First-principles data

At the r2SCAN + Landauer transport level, the C-containing (110) twin boundary of NiSi (structure type MnP, C in interstitial positions) (solute coverage of 1.47 nm⁻²) (remark: this method missed its lab check on pure metals' clean boundaries) shows a specific resistance added to the clean boundary's of 0.46 fΩ m², a specific resistance of 1.63 fΩ m², a mean electron reflection probability of 49.6 % and a Landauer conductance per area of 0.3052 ×10¹⁵ S/m².

At the a mean-field microkinetic model on RPBE//rev-vdW-DF2 (worse than guessing on published processes) level, thermal ALD of RhSi on silicon-terminated RhSi(011) (MnP structure type, b < a < c) with RhCl3 as the precursor followed by SiH3N(CH3)2 as the co-reactant (doses: 10 Pa for 2 s then 100 Pa for 10 s, with 5 s purges) (remark: this model missed its lab check; growth from the precursor alone may be false; some by-products' volatility is assumed; saturation is unsure, as dense layers rebuild the surface; a dose's limit may be the assumed depth at some temperatures) shows a lowest temperature of the ALD window (scanned from 50 to 400 °C) of 75 °C and a highest temperature of the ALD window (scanned from 50 to 400 °C) of 75 °C.

According to PBE0-D3(BJ), gaseous AsH2Br has a As-H distance (centre to ligand) of 1.522 Å, a As-Br distance (centre to ligand) of 2.345 Å, an intrinsic atomic orbital charge on the central As of 0.26 e and a Bader charge on the central As of 0.91 e.

At the r2SCAN+rVV10//rev-vdW-DF2 level, the reaction SiF* + H* → HF* + Si* on Si-terminated NiSi2(111) (remark: not checked against measurements) shows a reaction energy (each species adsorbed separately) of 1.23 eV.

According to DFT-r2SCAN, oxygen interstitial (O_i) in amorphous In-Ga oxide with In:Ga = 1:2 (peroxide-type site, coordination in charge state 0: O_a (Ga 1.95 Å, In 2.36 Å), O_b (Ga 1.91 Å, In 2.17 Å)) (remark: a learned potential made the glass; not checked against measurements, and a related check on crystals missed; one site in one model; includes a lasting rearrangement of the glass) has a transition level above valence band (0/-2) of 0.55 eV.

At the PBEsol on rescaled r2SCAN geometries level, a free-standing 2.28 nm thick (110) film of cubic Cu (Fm$\bar{3}$m) (thickness of 18 atomic planes) shows a density of states at the Fermi level of 0.298 states/(eV atom).

At the RPBE//rev-vdW-DF2 level, the reaction TaCl5* → TaCl4* + Cl* on Si-terminated TaSi2(10-12) (remark: this method puts whole depositions too far uphill) shows a reaction energy (each species adsorbed separately) of -0.42 eV.

At the optB88-vdW on rev-vdW-DF2 geometries level, an ordered monolayer of the aminosilane C15H35NOSi (O-H* + R-SiMe2(NMe2) → O-SiMe2R* + HNMe2, R = 11-hydroxyundecyl) on (0001) plane of low quartz (α-SiO$_{2}$) with a silanol number of 9.7 OH/nm² (all geminal) (remark: not checked against measurements; a small difference, which magnifies errors) shows a reaction energy per added molecule (on going from 1.95 to 2.44 per nm², negative if favourable) of -1.8 eV and a reaction energy per added molecule (on going from 2.44 to 3.25 per nm², negative if favourable) of -1.0 eV.

According to PBEsol + non-self-consistent spin-orbit coupling on rescaled r2SCAN geometries, a free-standing 1.09 nm thick (110) film of Ir (Fm-3m) (8 atomic layers, 300 K, current along [001]) (remark: not checked against measurements; a lower magnetic state may have been missed; functionals differ widely on its moments) has a ballistic conductance per width of 14.5 G₀/nm, a ballistic conductance per cross-sectional area of 1.03 ×10¹⁵ S/m², a ratio to the bulk's ballistic conductance per area of 0.531 and a ratio to the bulk's conductivity (at the same constant relaxation time) of 0.263.

According to DFT-r2SCAN, W vacancy in amorphous WSi$_{2}$ (averaged over sites) (remark: not checked against measurements; a learned potential made the glass; sites were chosen for an easy hop of the host's atom) has a barrier for a neighbouring W atom to hop in of 2.35 eV.

At the B2GP-PLYP-D3(BJ)//ωB97X-D3(BJ) level, the gas-phase dissociative electron attachment e⁻ + HfF4(NMe3) → HfF4⁻ + NMe3 (remark: not checked against measurements) shows a thermochemical threshold energy at 0 K of 0.92 eV.

According to r2SCAN+rVV10, monoclinic P21/c ZrO$_{2}$ with 6.25% cation-site Ba doping and 3.12% of O sites vacant for charge compensation (epitaxially strained to the (111) plane of the polar phase at +2% biaxial strain, in its own lowest-energy orientation, single Zr$_{30}$Ba$_{2}$O$_{62}$ SQS) has a mean Born effective charge of Ba of 2.89 e, a mean Born effective charge of Zr of 5.28 e and a mean Born effective charge of O of -2.65 e.

According to ωB97M-V//ωB97X-D3(BJ), the gas-phase dissociative ionization e⁻ + Sn(nBu)Cl2 → Sn(nBu)Cl + Cl⁺ + 2 e⁻ (remark: not checked against measurements) has a thermochemical threshold energy at 0 K of 15.54 eV.

At the scalar-relativistic MP2 level, an isolated K⁰–Tl⁰ atom pair (lowest-lying state found, central collision (b = 0), energy in the centre-of-mass frame) (remark: not checked against measurements) shows a distance of closest approach (at 300 eV) of 0.880 Å, a distance of closest approach (at 1000 eV) of 0.637 Å and a distance of closest approach (at 3000 eV) of 0.4467 Å.

According to ωB97X-D3(BJ), gaseous AlMe2(PH3)⁻ (singlet, anion of: dimethyl(phosphine)aluminium) has a Al-C distance (center to ligand) of 2.050 Å, a Al-P distance of 2.578 Å, a C-Al-C angle of 102 degrees, a smallest C-Al-P angle of 96 degrees and a largest C-Al-P angle of 97 degrees.

At the HSE06 (partly with r2SCAN force constants) + T-matrix and Boltzmann transport level, a Ni$_{\mathrm{i}}$ center in 3C-SiC (F$\bar{4}$3m) (uncharged) (remark: the same calculation in r2SCAN missed its lab check; may not be converged in the phonon mesh) shows a threshold defect concentration (lowering the lattice thermal conductivity at 300 K by 10%) of 2.5e+18 cm⁻³ and a threshold defect concentration (lowering the lattice thermal conductivity at 300 K by 50%) of 7.3e+19 cm⁻³.

At the DD-r2SCAN level, a vacancy of In next to interstitial H in CuAu-I ordered InGaAs2 (P-4m2) (an ordered alloy, in its lowest form at each charge) (remark: not checked against measurements) shows a lowest principal value of the elastic dipole (positive if it expands the crystal) (charge -2, Fermi level at the valence band top) of -10.7 eV, a middle principal value of the elastic dipole (positive if it expands the crystal) (charge -2, Fermi level at the valence band top) of -8.7 eV and a highest principal value of the elastic dipole (positive if it expands the crystal) (charge -2, Fermi level at the valence band top) of -2.1 eV.

At the DFT-r2SCAN level, monoclinic P21/c ZrO$_{2}$ with 6.25% cation-site La doping and 1.56% of O sites vacant for charge compensation (epitaxially strained to the (111) plane of the polar phase at +1% biaxial strain, in its own lowest-energy orientation, single Zr$_{30}$La$_{2}$O$_{63}$ SQS) (remark: not checked against measurements) shows a shortest edge of the pseudocubic cell of 5.004 Å, a middle edge of the pseudocubic cell of 5.162 Å and a longest edge of the pseudocubic cell of 5.351 Å.

According to r2SCAN+rVV10 on rescaled rev-vdW-DF2 geometries, O in-diffusion at Al-terminated Al$_{3}$Ti(110) (O coverage 1.4 atoms/nm², from the most stable surface site to the most stable subsurface site up to 2.15 Å deep) (remark: not checked against measurements) has an overall barrier (without zero-point energy) of 1.90 eV.

At the ωB97M-V//ωB97X-D3(BJ) level, the gas-phase abstraction Mo(PhEt)2 + H → Mo(cyclo[C(CHCH3)CHCHCHCHCH])(PhEt) + H2 (PhEt: ethylbenzene) (remark: this method missed its lab check on activation energies) shows an activation enthalpy at 298 K (from separated reactants, doublet path) of 23.2 kJ/mol.

According to PBE0-D3(BJ)//ωB97X-D3(BJ), the gas-phase dissociative ionization e⁻ + AsEt → As⁺ + C2H5 + 2 e⁻ (remark: not checked against measurements; an atom's spin-orbit lowering may be too small) has a thermochemical threshold energy at 0 K of 12.09 eV.

According to DFT-PBEsol, Zn-substituted rutile TiO$_{2}$ (8-f.u. supercell, 2 Zn_Ti, 2 oxygen vacancies) (lowest-energy arrangement identified, unstressed, P1, a ≤ b in the ideal rutile setting, single-domain constant-strain response at 0 K) (remark: the same calculation in r2SCAN+rVV10 missed its lab check; the rutile cell is probably only metastable; the cell is polar, so this may be a frozen ferroelectric's response; undoped rutile TiO2 comes out much too soft) has a lowest principal static permittivity of 24.0, a middle principal static permittivity of 36.6 and a highest principal static permittivity of 38.9.

At the r2SCAN+rVV10 level, Ir_3 supported on non-terminated Ge(100) with a p(2×2) buckled-dimer structure (most stable structure found, including reactions with the surface) (remark: this method missed its lab check; may include a change of the surface itself; an atom lies within the surface; it reacts with the surface, and a lower structure may well be missing) shows a binding energy per atom against isolated adatoms (positive if bound) of 1.56 eV, an energy per atom relative to the bulk metal of 0.34 eV and a binding energy per atom against free atoms (positive if bound) of 7.24 eV.

At the scalar-relativistic r2SCAN level, an isolated pair of neutral Ge and In atoms (lowest electronic state found, classical scattering by the repulsive part of the potential, In striking Ge at rest, by laboratory energy) (remark: not checked against measurements) shows a nuclear stopping cross section (at 258 eV) of 551 eV Å², a nuclear stopping cross section (at 774 eV) of 1070 eV Å² and a nuclear stopping cross section (at 2581 eV) of 1980 eV Å².